DFT results

According to r2SCAN, SnRhMg$_2$ [P6$_3$/mmc] has a Rh 4d projected DOS at the Fermi level (states/eV per Rh atom) of 0.37, a Sn 5s projected DOS at the Fermi level (states/eV per Sn atom) of 0.037 and a Sn 5p projected DOS at the Fermi level (states/eV per Sn atom) of 0.51.